DFT results

BEEF-vdW predicts that AlK2Te4Tl in I-42m has a volume of 36 Å³/atom.